Computed values

When a neutral P-on-Pb antisite in KPbP (P63mc) (24-atom cell) is calculated with r²SCAN, the mean outward shift of the defect site's first shell of neighbours is -0.334 Å and the largest shift of a host atom is 0.334 Å.
We ran PBEsol on the (110) surface of PdCuZnAl (F-43m) (6.3 Å film) and found that its surface energy is 1.42 J/m².
We ran r²SCAN on the (0001) surface of RuIr$_{2}$Co$_{2}$ (R$\bar{3}$m) (10.5 Å film) and found that its work function is 5.52 eV.
We ran rMS-RPBEl on an As-on-Al substitution in 2H-AgAlO$_{2}$ (25% As) and found that its calculated widest gap near the Fermi level is 0.903 eV and its calculated gap between filled and empty levels is 0.903 eV. Measurements on undoped AgAlO2 (β, cristobalite type) find a band gap of 2.95 eV.